r2SCAN predicts that PbZnSe2 (No. 187) has a hole effective mass (harmonic mean over directions) of 1.100 m0.
PBE gives ordered Mg0.5Zn0.5O (No. 156) (+0.5% biaxial strain in the (0001) plane) a hole effective mass (harmonic mean over directions) of 0.849 m0, a strain energy of 0.335 meV atom⁻¹ and a ⟨σ_∥⟩ (tension positive) of 0.982 GPa.
r2SCAN predicts that InGa4Al3N8 (Cm) (+3% uniaxial strain along [001], other dimensions held) (remark: doubtful) has a hole effective mass (harmonic mean over directions) of 0.672 m0.
PBE gives ordered In0.5Ga0.25Al0.25As (No. 160) (on the lattice of In2GaAlP4) a hole effective mass (harmonic mean over directions) of 0.098 m0.
PBE predicts that CdIn2Se2Te2 (No. 5) has a hole effective mass (harmonic mean over directions) of 0.193 m0, a shear modulus (VRH average) of 13.16 GPa, a VRH Young's modulus of 33.28 GPa, a polycrystalline Poisson's ratio ν (Hill average) of 0.264 and a longitudinal wave velocity of the polycrystalline aggregate of 2.774 km/s.
revPBE predicts that baddeleyite (ZrO2) (remark: doubtful) has a hole effective mass (harmonic mean over directions) of 2.761 m0.
PBE predicts that ordered LiTa0.5Nb0.5O3 (No. 148) (at 2 GPa) has a hole effective mass (harmonic mean over directions) of 1.687 m0.
rev-vdW-DF2 gives ordered Sn0.5Ge0.5O (No. 8) a hole effective mass (harmonic mean over directions) of 1.097 m0.
PBEsol predicts that ordered CuIn0.5Ga0.5O2 (No. 164) (remark: doubtful) has a hole effective mass (harmonic mean over directions) of 2.923 m0 and an elastic stiffness constant C13 of 111.0 GPa.
PBEsol predicts that Sr2ZrTiO6 (I4/m) (-2.25% uniaxial strain along [110], other dimensions held) (remark: doubtful) has a hole effective mass (harmonic mean over directions) of 2.237 m0.
PBE predicts that LaYNb2O8 (C2) (+2.25% shear strain between [001] and [010]) (remark: doubtful) has a hole effective mass (harmonic mean over directions) of 1.832 m0.
mBJ predicts that ordered In0.5Al0.5Sb (No. 115) (-0.5% uniaxial strain along [100]) has a hole effective mass (harmonic mean over directions) of 0.163 m0.